Computed values

formula & space group & system & experimental value & theory & remark & result \\
\hline
CaSnZnCdO₄ & Pm, no. 6 & - & - & r2SCAN+rVV10 & doubtful: it includes the strain energy of another functional's geometry & heat of formation -1.81 eV atom⁻¹ \\
tetragonal Ta$_{2}$Al & I4$_{1}$/amd & - & Ta2Al (P42/mnm): band gap = 0 eV (metallic, no gap) & rev-vdW-DF2 & - & theoretical band gap 0.00 eV \\
tetragonal Zn$_{3}$SSe$_{2}$(100) surface & I$\bar{4}$m2 & 5.9 Å thin film & - & r2SCAN+D4 & - & CBM depth below vacuum 3.52 eV \\
1T-hafnium(IV) telluride & - & rhodium incorporated on the hafnium sublattice (RhHf), site fraction 1/9 & - & rVV10 & - & near-Fermi-level density of states (DOS, window half-width ≈ 0.4 eV) 0.259 states/eV per atom \\
TaB2 & I41/amd & (100) surface, 4.8 Å film & - & DFT-PBEsol & - & specific surface energy 3.07 J/m^2 \\
monoclinic ordered Mg$_{0.4}$Cd$_{0.6}$Se & Cm & arsenic incorporated on the selenium sublattice (AsSe) (site 1 of 5), site fraction 1/15 & - & DFT (r2SCAN) & - & substitution energy 2.52 eV \\
trigonal InAlNSb & P3m1 & neutral vacant indium site (VIn), 36-site supercell, all Δμ = 0 relative to the elemental phases & - & MACE-MPA-0 (machine-learned potential) & - & energy of formation 0.91 eV \\
orthorhombic AgCuAu$_{2}$Sn$_{2}$ & Cmme & - & - & PET-OMat-S (machine-learned potential) & - & heat of formation -0.10 eV atom⁻¹ \\
orthorhombic ZnWSe$_{4}$ & Pnc2 & - & - & DFT (LDA) & - & near-Fermi-level density of states (DOS, window half-width ≈ 0.4 eV) 0.436 states/eV per atom \\
Ba2GeBi5 & I4mm & neutral Ge vacancy, 32-atom cell & - & hybrid DFT (HSE06) & doubtful: the cells may differ in a second way, such as a distortion that only some of them made, so their differences needn't come from the stated change & near-Fermi-level density of states (DOS, window half-width ≈ 0.4 eV) 0.421 states/eV per atom \\
monoclinic NbIr$_{5}$ & P2/m & - & - & BLYP & - & near-Fermi-level density of states (DOS, window half-width ≈ 0.4 eV) 0.772 states/eV per atom \\
tetragonal HgTlCl(100) surface & P4/nmm & 4.4 Å thin film & - & r2SCAN+SOC & - & specific surface energy 0.18 J/m^2 \\
chalcopyrite silver gallium disulfide(110) surface & - & 16.0 Å thin film & - & HSE06@PBE & - & CBM depth below vacuum 4.09 eV \\
tetragonal CaPtGa$_{6}$ & P4/mmm & palladium incorporated on the platinum sublattice (PdPt), site fraction 1/4 & - & DFT (r2SCAN) & - & unit-cell parameter a 4.288 angstrom; length of lattice vector c 8.181 angstrom; mean distance between the dopant and its 8 nearest neighbours 2.562 angstrom; relative change in mean atomic volume -0.070 % \\
orthorhombic SrSiO$_{3}$ (strontium metasilicate) & Pna2$_{1}$ & (010) surface, 22.5 Å thin film & - & hybrid DFT (HSE06) & - & E$_{vac}$ − E$_{VBM}$ 6.52 eV \\
tetragonal Au$_{2}$CuIn & I4/mmm & - & - & PET-OMAD-S (machine-learned potential) & - & G$_{VRH}$ 10.93 GPa; Young's modulus (Voigt–Reuss–Hill average) 31.84 GPa; elastic tensor component C$_{11}$ 128.2 GPa; elastic tensor component C$_{12}$ 115.2 GPa; elastic tensor component C$_{13}$ 123.4 GPa; elastic tensor component C$_{33}$ 134.9 GPa \\
1T-hafnium(IV) sulfide & P$\bar{3}$m1 & lithium incorporated on the hafnium sublattice (LiHf), site fraction 1/9 & - & DFT-PBEsol & doubtful: the moment doesn't fit the electron count, so bands are partly filled on this k-mesh & net spin magnetization integrated over the cell 1.339 Bohr magnetons; maximum local spin moment 0.178 Bohr magnetons \\
monoclinic Ca$_{3}$Pt$_{2}$Ge$_{3}$ & P2$_{1}$/m & - & - & DFT (r2SCAN) & - & unit-cell parameter a 4.366 angstrom; b 14.53 angstrom; length of lattice vector c 5.738 angstrom \\
tetragonal CaMg$_{4}$Ag$_{2}$(001) surface & P4$_{2}$/mnm & 11.3 Å thin film & - & DFT-PBEsol & - & specific surface energy 0.87 J/m^2 \\
Pd$_{2}$Al & - & (001) slab, ca. 15 Å thick & - & hybrid DFT (HSE06) & doubtful & near-Fermi-level density of states (DOS, window half-width ≈ 0.2 eV) 0.356 states/eV per atom \\
Pd$_{2}$Au$_{6}$Al & - & (100) slab, slab thickness of about 14 Å, surface indexed in the ordered cell & - & HISS+SOC & - & near-Fermi-level density of states (DOS, window half-width ≈ 0.2 eV) 0.261 states/eV per atom \\
cubic MgIr$_{2}$In & Fm$\bar{3}$m & cadmium incorporated on the magnesium sublattice (CdMg), site fraction 1/8 & - & hybrid DFT (HSE06) & - & near-Fermi-level density of states (DOS, window half-width ≈ 0.4 eV) 0.239 states/eV per atom \\
HfGe & - & (001) slab, approximately 10 Å thick, with Pb on the outermost Ge sites & - & DFT (LDA) & - & workfunction 4.25 eV \\
orthorhombic TaTi$_{3}$C$_{4}$ & Cmmm & neutral vacant carbon site (VC) (next to 2 Ta and 4 Ti), calculated in a cell of 32 atoms & - & PBEsol+DMFT & - & largest screened d-shell local moment in the paramagnetic phase 0.068 Bohr magnetons; maximum short-time (τ = 0) d-shell moment 1.512 Bohr magnetons \\
KYSiS4 & P21 & Ba substituting for Y, 1 in 4 & - & DFT (LDA) & doubtful: it includes the strain energy of another functional's geometry & substitution energy 2.09 eV \\
orthorhombic Cd$_{2}$ZnSe$_{3}$(110) surface & Cmc2$_{1}$ & 12.3 Å thin film & - & hybrid DFT (HSE06) & - & CBM depth below vacuum 4.00 eV \\
tetragonal MgCo$_{4}$Ge$_{6}$(001) surface & I$\bar{4}$2m & 12.9 Å thin film & - & vdW-DF3-opt2 & - & workfunction 5.10 eV \\
monoclinic Ni$_{3}$AgSn$_{2}$Sb & Cm & - & - & DFT-PBEsol & - & near-Fermi-level density of states (DOS, window half-width ≈ 0.2 eV) 0.467 states/eV per atom; G$_{VRH}$ 41.49 GPa; Young's modulus (Voigt–Reuss–Hill average) 111.2 GPa; Hill-averaged Poisson ratio 0.340; polycrystalline longitudinal elastic wave velocity v$_{l}$ 4.354 km s⁻¹; polycrystalline shear wave velocity 2.143 km s⁻¹ \\
tetragonal HfCoGe & P4/nmm & silicon incorporated on the germanium sublattice (SiGe), site fraction 1/8 & - & hybrid DFT (HSE06) & - & substitution energy -0.55 eV \\
tetragonal Ca$_{3}$W$_{2}$N$_{6}$(101) surface & I4/mmm & 7.6 Å thin film & - & hybrid DFT (HSE06) & - & CBM depth below vacuum 3.02 eV \\
CsNaZnS2 & C2/c & (100) surface, 10.0 Å film & - & mTASK & - & E$_{vac}$ − E$_{VBM}$ 4.58 eV \\
W$_{5}$Mo$_{4}$ & - & (100) slab, approximately 9 Å thick, with Co on the outermost W sites & - & BLYP & - & workfunction 3.54 eV \\